Simulation summary

Compound  System  Functional  Remark  E_t − E_v (-1/-2), Si [eV]  Trap level depth E_c − E_t for the -1/-2 transition, relative to E_c of silicon [eV]  ε(-1/-2) − E_VBM, a-SiO2 [eV]  CTL (-1/-2) depth below the a-SiO2 CBM [eV]
Si vacancy close to the Si(001)/SiO2 interface in model no. 3  3.4 Å from interface 1 into the Si, bonded to 4 Si atoms  DFT-HSE06  one site in one model; one charge is only metastable; includes a wider rearrangement of the stack; this method missed its lab check  1.30  -0.17  4.72  2.76